Formula  System  Functional  Net spin moment [μB]
one NO molecule on free-standing graphene with a six-atom hole (one ring) whose 6 rim atoms are replaced by O  at the transition state for passing through  HSE06-D3(BJ) on r2SCAN+rVV10 geometries  1